DFT results

With RPBE//rev-vdW-DF2, we obtain for the decomposition of CH3CH2OH* into CH3CHOH* and H* over Ir(111) with MeCp preadsorbed at 1.9 × 10¹⁴ cm⁻² (slab cell with a surface area of 1.61 nm²) (remark: not checked against measurements) a surface reaction energy ΔE, each adsorbate in its own cell of 0.07 eV.